Computed values

Compound & Space group & System & Theory & Result \\
\hline
monoclinic Nb₂P₄O₁₅ & P2₁, No. 4 & - & r2SCAN & C46 6.6 GPa \\
tetragonal AgPN₂ & I-42d, No. 122 & at a temperature of 300 K & r2SCAN & cubic anharmonic force as a percentage of the harmonic force at classical thermal displacements 13; four-phonon percentage of the total scattering rate of heat-carrying phonons 20; 100 × κC/(κP + κC) 2 \\